First-principles data

## gaseous Mo(SiH3O)(OH)F2
PW6B95-D3(BJ)//ωB97X-D3(BJ) results
remark: the singlet is spin-contaminated, so the true gap may be twice this
energy of the singlet relative to the triplet: 30.6 kJ/mol

## gaseous MoCl3I
r2SCAN-D4//ωB97X-D3(BJ) results
remark: the singlet is spin-contaminated, so the true gap may be twice this
energy of the singlet relative to the triplet: 41.2 kJ/mol